DFT results

PET-MAD-S 1.6 (machine-learned potential) predicts that CaAsSe3 [P1] has a formation energy of -0.90 eV/atom.
PET-OMat-S (machine-learned potential) predicts that Hf3Zn2 [P4/mmm] has a formation energy of -0.16 eV/atom.
MS-PBEl predicts that Ag1 Al1 Hf1 Pd1 [F4̄3m, No. 216] has a formation energy of -0.56 eV/atom.
r²SCAN gives Sc3Pt2Ag3 [P-62m] a formation energy of -0.76 eV/atom.
r²SCAN gives sulvanite Cu₃VS₄ [P4̄3m, No. 215] a formation energy of -0.73 eV/atom.
r2SCAN+D3(BJ)-ATM predicts that Mo1 O6 Sc2 [P4₂/mnm, No. 136] has a formation energy of -3.09 eV/atom.
rSCAN predicts that Ru1 Te2 Zr6 [P6̄2m, No. 189] (remark: doubtful: it includes the strain energy of another functional's geometry) has a formation energy of -0.68 eV/atom.
HSE06 gives Mo2 Pd1 V3 [P4/mmm, No. 123] (remark: doubtful: it includes the strain energy of another functional's geometry) a formation energy of -0.14 eV/atom.
r²SCAN gives C3 Hf3 N3 Sc2 Y1 [Cm, No. 8] a formation energy of -1.55 eV/atom.
BEEF-vdW predicts that Cl1 Gd1 O3 Se1 [Pnma, No. 62] (remark: doubtful: it includes the strain energy of another functional's geometry) has a formation energy of -2.07 eV/atom.
r²SCAN gives Mg2CdHg5Se2Te6 [P1] a formation energy of -0.46 eV/atom.
r2SCAN+D3(BJ)-ATM predicts that As1 Sc2 [P4/nmm, No. 129] has a formation energy of -1.16 eV/atom.
LDA gives Sc8SnGe3Se4 [R-3m] (remark: doubtful: it includes the strain energy of another functional's geometry) a formation energy of -1.33 eV/atom.
r²SCAN gives Al1 Hf1 Zr1 [P6₃/mmc, No. 194] a formation energy of -0.35 eV/atom.
r²SCAN gives Co5 Mn2 Rh1 Ti8 [I4/mmm, No. 139] (remark: doubtful: it includes the strain energy of another functional's geometry) a formation energy of -0.40 eV/atom.
PET-OMAD-S (machine-learned potential) gives La1 Na2 S4 Sb1 [P2/m, No. 10] a formation energy of -1.22 eV/atom.